## ScPSe2S2 (P-1)
HSE06 results
calculated band gap: 1.97 eV